Computed values

Lu2S3 (R-3c) by hybrid DFT (HSE06) → computed direct band gap 3.85 eV
Ti4Ta2C5 (C2/m) by DFT (r2SCAN) → vF (rms) 4.29 10⁵ m/s, Drude plasma frequency for E ∥ a 3.65 eV, b-axis plasma energy ħω_p 3.32 eV, ωp,c 3.56 eV
orthorhombic indium monosulfide (Pnnm) by BSE on r²SCAN → S K-edge XLD 0.16 Mb, Bethe-Salpeter exciton binding energy Eb of the first S 1s absorption peak -0.5 eV
Rb3TlO3 (P21/c) by BSE on r²SCAN → O K-edge XLD 3.12 Mb, Bethe-Salpeter exciton binding energy Eb of the first O 1s absorption peak 0.8 eV
Ag2InGaO4 (C2/m) by DFT (r2SCAN) → net magnetization 0.00 μB/atom
ScZrRu2 (Fm-3m) by isotropic Eliashberg theory in PBEsol → isotropic Eliashberg Tc 0.0 K
GaAl2P3 (Imm2), temperature: 300, grain: 20, mass of: Ga, mass: 114.8 by Boltzmann equation in the hybrid HSE06, with Ga's mass set to 114.8 → relative coherence contribution to the lattice thermal conductivity at 300 K (BTE, HSE06, mass of one element modified) 0.20 %, HSE06-BTE ratio of four-phonon to total scattering for heat-conducting modes at T = 300 K, with the mass of one atomic species altered 5.4 %, MFP above which phonons carry half of the heat at 300 K (HSE06 Boltzmann transport, mass of one element altered) 803.2 nm, lattice thermal conductivity along the a axis at 300 K from the Boltzmann transport equation using HSE06, with the mass of one element altered 50.32 W/mK, κL along b at 300 K (BTE, HSE06, one element's mass modified) 36.08 W/mK, HSE06 phonon thermal conductivity in the c direction at 300 K from the Boltzmann transport equation with the mass of one atomic species changed 36.64 W/mK
Sc4Bi3Se (Cmmm) by DFT (r2SCAN) → ratio of the second-largest to the largest principal plasma energy 0.97, flat-surface absorptance averaged over the solar spectrum 57 %, T_vis (daylight, 10 nm thick film) 32 %, quasi-static Q_LSPR (−ε1/ε2) at 633 nm 0.00, reflectance at 633 nm 41 %, polarization contrast in reflectance at 633 nm 2 points